{"compound": "diffusion of the pair of substitutional Ru and a vacancy on Cu sites along the (112)[1-10] symmetric tilt grain boundary in θ-CuAl2", "method": "r2SCAN", "remark": "not checked against measurements", "point-defect segregation energy from bulk CuAl2 (negative if exothermic) [eV]": -1.57}